Calculated properties

Compound, Space group, Theory, Result
H5LaRu, P2_1/m, DFT-HSE06, theoretical band gap 0.00 eV
Sn2P, Cmcm, DFT-r2SCAN, mean Bader basin volume (Sn) 24.3 Å³; mean Bader basin volume (P) 24.1 Å³
Pd5PtZr2, Pbam, DFT-r2SCAN, nearest neighbours (Zr–Pt) 2.81 Å; nearest neighbours (Pd–Pd) 2.82 Å
VFeNi6, P4/mmm, DFT-r2SCAN, log moment slope with log volume 0.69; hydrostatic bulk modulus 225 GPa